4H-SiC in P63mc, O on C's site, 4H polytype, hexagonal (h) C site, neutral, O relaxed off the site, averaged over directions / HSE06 (partly with r2SCAN force constants) + T-matrix and Boltzmann transport (remark: the same calculation in r2SCAN missed its lab check; from a small supercell, whose images affect the defect strongly) / critical defect concentration for a 10% drop in κ$_{L}$ at 300 K 1.8e+18 cm⁻³ / critical defect concentration for a 50% drop in κ$_{L}$ at 300 K 3.7e+19 cm⁻³